Simulation summary

r2SCAN+rVV10 run on vitreous LaAlO3, reaction La-O + HBr → La-Br + H-O of one molecule with one La-O bond, at a 2.36 Å La–O bond taken as representative, attacked La coordinated to 8 O, leaving O to 4 La at angles of 106°, 106° and 112° to the bond, FS (remark: a learned potential made the glass; other bonds change too; the molecule falls apart with no barrier; the attacked bond doesn't fully break) finished: Bader charge on the attacked La atom = 2.16 e, leaving O Bader charge = -1.38 e, Bader effective charge of the Br atom originating from the molecule = -0.72 e, net Bader charge on the transferring H = 0.60 e
r2SCAN+rVV10 run on vitreous La2Si2O7, reaction La-O + H2S → La-SH + H-O of one molecule with one La-O bond, at one 2.64 Å bond picked for a low transition state and for a low product, with the attacked La bonded to 9 O, and the leaving O to 3 La at angles of 95° and 138° to the bond, with the molecule beside it, before it reacts (remark: a learned potential made the glass; other bonds change too) finished: Bader charge on the attacked La atom = 2.22 e, leaving O Bader charge = -1.30 e, Bader effective charge of the S atom originating from the molecule = -0.21 e, net Bader charge on the transferring H = 0.12 e